Within r²SCAN, Ca5Fe2N4(110) [P4/ncc, no. 130] is found to have a specific surface energy of 0.97 J/m2.